First-principles data

formula  case  method  remark  log10 of the reactive sticking coefficient at 300 °C, neglecting site blocking by the layer
reaction Mo((CH3)3CN)2(N(CH3)2)2* → Mo((CH3)3CN)2(CH3NCH2)(N(CH3)2)* + H* on Mo(321) precovered with 1.8 (CH3)3CN per nm²  surface cell area 1.67 nm²  harmonic transition-state theory on RPBE//rev-vdW-DF2  may be too fast, as any rise to the separated fragments isn't counted  -31.6